DFT results

At the r2SCAN+rVV10 level, the reaction O-H* + V(NMe2)4 → O-V(NMe2)3* + HNMe2 (first ligand exchange) on alpha-cristobalite SiO2 (101) surface, single silanol coverage 4.9 /nm² (lateral cell area of 1.63 nm²) shows a Bader charge of the reacting O atom at the transition state of -1.54 e, a Bader charge of the reacting H atom at the transition state of 0.58 e, a Bader charge of the reacting V atom at the transition state of 1.90 e and a Bader charge of the reacting N atom at the transition state of -1.19 e. According to r2SCAN+rVV10, initially bare amorphous InGaZnO4, after adsorbing 12.0 HCl per nm² (1.16 nm² cell) (remark: a rebuilt layer, which a real surface needn't reach; from a provisional projection; one patch of a glass that a learned potential made) has a mean ICOHP of the intact back bonds to O before the modification (surface Zn bonded to 2 Cl of the added atoms) of -2.79 eV and a mean ICOHP of the intact back bonds to O after the modification (surface Zn bonded to 2 Cl of the added atoms) of -1.60 eV.